Calculated properties

Within DFT (PBEsol), Cu_Ta at the (10-12) twin boundary of WC-type TaN (one solute atom per 0.69 nm²) (remark: not checked against measurements) is found to have a lowest segregation energy, referenced to a substitutional site in bulk TaN (negative values favour segregation) of -1.50 eV.